First-principles data

rev-vdW-DF2 gives TaReS4 (P-6m2) a formation energy of -0.82 eV per atom.
PET-MAD-S 1.6 (machine-learned potential) gives In2Ga2S3Se (Pm) a formation energy of -0.67 eV per atom.
DFT (PBE) predicts that SnSi3Ge4 (Pmm2) has a formation energy of 0.06 eV per atom.
DFT (PBE) predicts that La5Fe4Ni2Zn11 (Cmmm) has a formation energy of -0.20 eV per atom.